Formula & Case & Method & Remark & Result \\
\hline
hydroxylated monoclinic HfO2(-111), with 2.3 terminal OH, 2.3 bridging OH and 2.3 H2O per nm² & C atom (in C12H33HfN4; bonded to 3 H and C; one of 4 alike) of reacted Hf(NEtMe)4 (turned into C12H33HfN4 (with H from the slab, on Hf and O)), coverage 0.76 per nm² & r2SCAN ΔSCF on r2SCAN+rVV10 geometries & not checked against measurements; other products may be lower & C 1s CLS (ref.: C bonded to 3 H and 1 C in gaseous Hf(NMeEt)4) -0.36 eV; initial-state C 1s CLS vs. C bonded to 3 H and C in gas-phase Hf(NEtMe)4 0.46 eV; ΔE$_{FS}$ for C 1s relative to C bonded to 3 H and C in gaseous Hf(NEtMe)4 -0.82 eV \\
(101) face of alpha-cristobalite SiO$_{2}$ carrying 4.9 hydroxyls per square nanometre as single silanols & C atom (in C13H17O4Zr; bonded to H, 2 C and Zr; C-C 1.49 to 1.53 Å, C-Zr 2.30 Å) of the adsorbed product of the step O-Zr(MeCp)2(OMe)* + O3 → O-Zr(MeCp)(OMe)(MeCpO3)* (earlier: Zr(MeCp)2Me(OMe) binds at O-H and loses Me as CH4), coverage 0.61 per nm² & PBEsol ΔSCF on r2SCAN+rVV10 geometries & not checked against measurements; the product may have lower forms & core-level C 1s binding-energy shift (relative to C bonded to H, 2 C and Zr in gaseous Zr(MeCp)2Me(OMe), a mean over 4 such atoms) -0.06 eV \\
Si(100)-(2×1), with one Br on each dimer atom & C atom (in C2H6Ga; bonded to 3 H and Ga; one of 2 alike) of reacted GaMe3 (split into C2H6BrGa (with Br from the slab, with no bond to the surface) and CH3 (on Si)), coverage 0.85 per nm² & r2SCAN ΔSCF on r2SCAN+rVV10 geometries & not checked against measurements; other products may be lower & C 1s core-level shift relative to C bonded to 3 H and Ga in gas-phase GaMe3 -0.52 eV; carbon 1s initial-state core-level shift relative to C bonded to 3 H and Ga in gaseous GaMe3 0.75 eV; relaxation part of the C 1s core-level binding-energy shift relative to C with 3 H and Ga neighbors in isolated gas-phase GaMe3 -1.27 eV \\
chlorinated α-Al$_{2}$O$_{3}$(0001) surface with 5.1 nm⁻² terminal Cl and 5.1 nm⁻² bridging OH & C atom (in C4H13N2Si; bonded to 3 H and N; C-N 1.50 Å; one of 2 alike) of the adsorbed product of the step O-H* + SiH(NMe2)3 → O-SiH(NMe2)2* + HNMe2, coverage 0.73 per nm² & r2SCAN ΔSCF on r2SCAN+rVV10 geometries & not checked against measurements; the product may have lower forms & C 1s core-electron binding energy shift (ΔCEBE) from C attached to 3 H and one N in gaseous (Me2N)3SiH 1.38 eV; C 1s BE shift (initial-state only, vs. C bound to 3 H and N in (Me2N)3SiH gas) 2.45 eV; ΔBE_FS(C 1s) vs. C bonded to 3 H and N in gas-phase HSi(NMe2)3 -1.07 eV \\